Simulation summary

At the optB88-vdW level, IrCoCdSi(110) (#99) (thickness t = 8.0 Å) shows a density of states within about 0.2 eV of the Fermi level of 0.696 states/eV per atom, a spin polarisation near the Fermi level of -29.73 % and a largest spin moment on one atom of 0.668 μB.
At the GGA-PBE level, W2MoSi6 (#21) (remark: doubtful: it includes the strain energy of another functional's geometry) shows an energy of formation of -0.3 eV/atom.
At the PET-OMat-S (machine-learned potential) level, SiSn (Pmm2) shows an energy of formation of 0.2 eV/atom.
At the PET-OMat-S (machine-learned potential) level, ScTiC2 (R-3m) shows a shear modulus (Hill average) of 111.6 GPa, a Young's modulus (Hill average) of 280.6 GPa, an elastic constant C11 of 331.4 GPa, an elastic constant C12 of 120.5 GPa, an elastic constant C13 of 122.2 GPa and an elastic constant C33 of 341.1 GPa.
According to PET-OMat-S (machine-learned potential), Ru3TiAl2 (#164) has a transverse speed of sound in a polycrystal of 3.368 km/s and an elastic Debye temperature of 465.5 K.
According to GGA-PBE, W2MoN3 (P-6m2) has a density of states within about 0.4 eV of the Fermi level of 0.520 states/eV per atom.
At the GGA-PBE level, a neutral Si vacancy in beta-cristobalite SiO2 (I-42d) (under +1% of biaxial strain in the (001) plane, 24-atom cell) shows a net spin moment of the cell of 4 μB.
According to PBE+D3(BJ), a neutral Sb vacancy defect (site 3 of 3) in BiSb3Te6 (#1) (pure-element reservoirs, 30-atom supercell) (remark: doubtful) has a defect formation energy of 1.7 eV.